Simulation summary

K2InBiCl6 (space group R3) by DFT-r2SCAN (remark: without LO-TO splitting) → top zone-centre optical mode 242 cm^-1
ordered Sr0.8Ba0.2O (space group I4/mmm) by DFT-r2SCAN → lowest q = 0 optical phonon frequency ν_opt (minus sign if imaginary) 64.06 cm^-1, average electronic part of the relative permittivity 3.599, isotropically averaged refractive index n(λ → ∞) 1.897, refractive index difference ne − no -0.004